First-principles data

At the PBEsol on HSE06 geometries level, Cu at the Si position in 3C-silicon carbide (3C polytype, charge +1, spin 1, about C3v symmetry, nucleus: Cu with 4 C at 2.00 to 2.03 Å, part of the defect and with the most spin) shows a net spin on the atom (in its Voronoi cell) of 0.399 electrons.